Calculated properties

With HISS, we obtain for a hydrogen–titanium defect pair (H$_{i}$–Ti$_{Al}$) in aluminum nitride (AlN) (total magnetic moment 0 μB for q = 0 and 1 μB for q = -1) (remark: such barriers missed their lab check, and real ones can be far lower) an activation barrier for capture of an electron at charge 0, Marcus model of 0.63 eV.

With harmonic transition-state theory on rev-vdW-DF2, we obtain for the reaction Ir(hfac)(CO)2* → Ir(hfac)(CO)* + CO* on Ir(111) precovered with 4.3 C2H5 per nm² (1.61 nm² cell, hfac: hexafluoroacetylacetonate) (remark: this method missed its lab check on clean surfaces' barriers; any barrier to entering the layer is left out; may be too fast, as any rise to the separated fragments isn't counted) a decadic logarithm of the reactive sticking coefficient at 300 °C in the absence of blocking by the layer of 0.0.

Calculations on gaseous Si(SiMe3)F3 (name: trifluoro(trimethylsilyl)silane) with binary-encounter-Bethe (BEB) theory on G0W0 levels//ωB97X-D3(BJ) (remark: this method missed its lab check) yield a maximum of the total ionization cross section σ$_{ion}$(E) for electron collisions of 17.9 Å².

With PBEsol on HSE06 geometries, we obtain for a magnesium–fluorine defect pair (Mg$_{Al}$–F$_{O}$) in theta-aluminum oxide (C2/m, monoclinic) (charge +1, spin 1/2, on the O site with 3 Al at a mean 1.83 Å and the Al site with 6 O at a mean 1.93 Å, about C1 symmetry, nucleus: O with 2 Al at 1.83 to 1.98 Å and 1 Mg at 2.10 Å, with the most spin) (remark: HSE06, which gave the structure, may spread the hole too far) an a$_{iso}$(¹⁷O) of -18.2 MHz, a uniaxial hyperfine constant b of the oxygen-17 nucleus (A∥ = a + 2b) of -65.8 MHz, a ¹⁷O quadrupole coupling constant of -6.02 MHz and a N↑ − N↓ in the atom's Voronoi cell of 0.444 electrons.

With hybrid DFT (HSE06), we obtain for Na on Hf's site in 1T-HfS2 (P-3m1) (remark: a further charge may be stable) an upper limit of the stable charge-state range of 1 e and a q$_{min}$ (lowest stable charge state) of -3 e.

With DFT-PBEsol, we obtain for the band of the Ga-O stretch of OH bonded to Ga (4 modes per cell) at the reacting site before the step O-H* + SiMe3(NMe2) → O-SiMe3* + HNMe2 on GaAs(110) with OH and H coadsorbed one per site on all first-layer Ga and As atoms respectively (cell covering 1.4 square nanometres) an average length of the bonds undergoing the stretching vibration of 1.819 Å.

Calculations on the surface dissociation step CH$_{3}$C(O)CHCCH$_{2}$* + * → CH$_{2}$CCHC(CH$_{2}$)O* + H* on Al/Ru-terminated RuAl(110) with RPBE//rev-vdW-DF2 yield a forward activation barrier from the adsorbed reactant of 0.77 eV and an energy of the activated complex relative to the reactant in the gas phase of -0.97 eV.

Calculations on an O atom (bonded to 1 Si at 1.63 Å, 1 Hf at 2.09 Å and 1 Zr at 2.33 Å; 3.2 Å from the defect's centre; at the interface) at an O vacancy with added H (charge 0; spin moment 1 μB; 0.7 Å into the orthorhombic Hf0.5Zr0.5O2 from the interface) in a stack of o-Hf$_{0.5}$Zr$_{0.5}$O$_{2}$(100) on a-SiO$_{2}$ with r2SCAN ΔSCF on HSE06 geometries (remark: atoms' shifts narrowly missed their lab check; one small model of the interface; the alloy is an ordered stand-in; the mean of any spin-split line) yield an O 1s core-level shift from the average line within undefected orthorhombic-phase Hf$_{0.5}$Zr$_{0.5}$O$_{2}$ of 0.41 eV.

With r2SCAN with HSE06 band edges, we obtain for a substitutional lithium impurity at the gallium site in luzonite Ga$_{0.75}$Al$_{0.25}$As (P$\bar{4}$3m, cubic) (alloy with ordered site occupancies, growth conditions best suited to forming the defect, μ_Li − μ_Li(elemental) = -1.15 eV, μ_Ga − μ_Ga(elemental) = -0.89 eV) (remark: not checked against measurements) an E$_{form}$ at the VBM (q = +4) of 2.61 eV, an E$_{form}$ at the VBM (q = 0) of 2.23 eV, an E$_{form}$ at the VBM (q = -1) of 2.27 eV, an E$_{form}$ at the VBM (q = -2) of 2.63 eV and an E$_{form}$ (E$_{F}$ at midgap) of 0.96 eV.

Calculations on a Zn atom (bonded to 4 O; 3.95 Å from the defect) at interstitial H (charge +1; as a hydroxyl; nearest metals Ga at 2.4 Å, Zn at 2.5 Å, Ga at 2.7 Å, Zn at 2.8 Å and In at 2.9 Å) in amorphous In-Ga-Zn-O (In:Ga:Zn = 1:1:2) with LAK on r2SCAN geometries (remark: such values missed their lab check; a learned potential made the glass) yield a ⁶⁷Zn NQCC (C_Q) of 24.9 MHz.

Calculations on polar orthorhombic (Pca21) HfO2 with Al on 3.12% of the cation sites and H on 1.56% of the anion sites (stress-free, one quasi-random Hf31AlO63H cell, uniform polarization reversal with oxygen crossing the cation planes, through Pbcm) with r2SCAN+rVV10 (remark: this method missed its lab check; real films switch at far lower fields) yield an intrinsic E$_{c}$ from the steepest slope of the path (forward) of 18.4 MV/cm and an intrinsic coercive field for backward switching, from the steepest slope of the energy path of 14.8 MV/cm.

Calculations on the second intermediate in the aqueous cleavage of the Al-N bond of Al(OH)$_{2}$(H$_{2}$O)-NHAl(OH)$_{2}$(H$_{2}$O) (a cluster model of AlN) by HF$_{2}$⁻ with NH$_{4}$⁺ (3 further explicit waters, etchant at 1 mol/L, its parts already together, a path on which the metal first binds the new group; at this point: with the bond whole and a new group other than water on the metal) with ωB97M-V/SMD//B3LYP-D4 yield a Wiberg bond order between the central Al and the leaving N of 0.43.

Calculations on a single Ti adatom on monolayer h-BN under 3% of biaxial tension with transition-state theory on HSE06//r2SCAN+rVV10 with r2SCAN+rVV10's prefactor (remark: the same calculation in r2SCAN+rVV10 missed its lab check on barriers) yield a k$_{hop}$ per path along the easiest direction (T = 25 °C) of 9.1e+08 s⁻¹, a k$_{hop}$ per path along the easiest direction (T = 100 °C) of 5.2e+09 s⁻¹, a k$_{hop}$ per path along the easiest direction (T = 250 °C) of 3.8e+10 s⁻¹ and a k$_{hop}$ per path along the easiest direction (T = 400 °C) of 1.1e+11 s⁻¹.

Calculations on the reaction ZrCp2Cl* + Al(CH3)3Cl* → Zr(CH3)Cp2Cl* + Al(CH3)2Cl* on Al-terminated D023-ZrAl3(110) with rev-vdW-DF2 (remark: this method missed its lab check; a lower minimum lies just before the saddle; only an estimate, as no saddle converged) yield an E$_{act}$ vs. separately adsorbed reactants of 1.14 eV.

Calculations on the reaction Si2H6* → 2 SiH3* on Si-terminated CoSi2(111) precovered with 1.3 iPr-amd per nm² (1.49 nm² cell, iPr-amd: N,N'-diisopropylacetamidinate) with RPBE//rev-vdW-DF2 (remark: the clean surface's cell may differ in width) yield a ΔE$_{a}$,app (covered − clean), with gas-phase reference states of 1.17 eV.

With HSE06 on r2SCAN geometries, we obtain for an O atom (bonded to 2 Ga and 2 Zn; 2.64 Å from the defect) at interstitial H (charge -1; as H on metal; nearest metals Zn at 1.7 Å, Zn at 1.9 Å, In at 2.3 Å, Ga at 2.4 Å and Zn at 3.1 Å) in amorphous In-Ga-Zn-O (In:Ga:Zn = 5:1:3) (remark: such values missed their lab check; a learned potential made the glass; usually not the lowest form at this charge) a ¹⁷O quadrupolar coupling constant C_Q of 3.10 MHz.

Calculations on the band of the O-H stretch of hydrogen-bonded OH bonded to Si (the higher in wavenumber of 2 such; one mode per cell) at the reacting site before the step Ge-O-H* + Hf(NMe2)4 → Ge-O-Hf(NMe2)3* + HNMe2 (earlier: GeCl4 binds at O-H and loses Cl as HCl, then H2O replaces the grafted group's Cl with OH, releasing HCl (three times)) on α-cristobalite SiO$_{2}$(101) with a single-silanol density of 4.9 nm⁻² (cell covering 1.6 square nanometres) with r2SCAN+rVV10 (remark: not checked against measurements) yield an I$_{IR}$ per cell (E ⊥ surface) of 160 km/mol.

Calculations on an interstitial chromium atom in ordered Hf$_{0.5}$Zr$_{0.5}$O$_{2}$ (P$\bar{1}$, triclinic) (chemically ordered alloy, growth conditions giving the lowest formation energy, Δμ(Cr) = 0 eV with respect to elemental Cr) with r2SCAN with HSE06 band edges (remark: a lower state may be missing; an unsure finite-size correction; not checked against measurements) yield an E$_{form}$ at the VBM (q = +5) of -8.03 eV, an E$_{form}$ at the VBM (q = +4) of -7.68 eV and an E$_{form}$ at the VBM (q = +3) of -6.73 eV.

Calculations on the elementary step CH$_{2}$C(O)O* + O* → CHC(O)O* + OH* on Pt(111) with r2SCAN+rVV10//rev-vdW-DF2 (remark: not checked against measurements) yield a Δ$_{r}$E for separately adsorbed species of 0.16 eV.

With r2SCAN+rVV10//rev-vdW-DF2, we obtain for MoCl$_{4}$* → MoCl$_{3}$* + Cl* on the Si-terminated Mo$_{5}$Si$_{3}$(110) surface (remark: this method puts whole depositions too far uphill; a bond is so stretched that an adsorbate may be little more than its pieces) a Δ$_{r}$E for separately adsorbed species of -1.41 eV.

Calculations on Pt_3/β-Si$_{3}$N$_{4}$(10$\bar{1}$0), NH$_{2}$ density 4.5 nm⁻², NH density 4.5 nm⁻² (adsorbed without reacting with the surface) with DFT-PBEsol (remark: the same calculation in r2SCAN+rVV10 missed its lab check; may include a change of the surface itself) yield an energy of the heaped or upright form relative to the flat-lying form of 0.38 eV.

With hybrid DFT (HSE06), we obtain for carbon on the silicon site near the SiO$_{2}$/Si$_{3}$N$_{4}$ interface (at a depth of 1.8 Å in amorphous SiO$_{2}$ from interface 2, with 1 N and 3 O nearest neighbors) (remark: one site in one model; its depth differs with its charge) a net spin polarization N↑ − N↓ in charge state -1 of 1 Bohr magnetons, a d(C–O), shortest bond of the C atom, q = -1 of 1.334 Å, a partial charge of the carbon atom from intrinsic atomic orbitals, charge state -1 of 0.40 e and a largest Hirshfeld atomic magnetic moment, on C, in charge state -1 of 0.55 Bohr magnetons.

With RPBE on rescaled r2SCAN geometries, we obtain for cleavage on the (100) plane of VC (Fm-3m) (cut between atomic planes 2.07 Å apart, with V and C outermost on both sides) (remark: not checked against measurements) a relaxed work of separation W$_{sep}$ in the 1×1 surface cell (both surfaces combined) of 2.01 J/m², an unrelaxed cleavage energy (total for both faces) of 2.83 J/m² and a maximum traction under rigid separation (estimated at the r2SCAN peak-traction opening) of 29.0 GPa.

With DD-PBE0 on HSE06 geometries, we obtain for a substitutional iridium impurity at the titanium site in antiferrodistortive STO (charge +2, spin 3/2, about C1 symmetry, nucleus: Sr with 12 O at 2.66 to 2.83 Å, 3.37 Å from the atom with the most spin) (remark: some of the distortion may be the host's own) a ⁸⁷Sr quadrupolar coupling constant C$_{Q}$ of 13.7 MHz and a N↑ − N↓ in the atom's Voronoi cell of 0.003 electrons.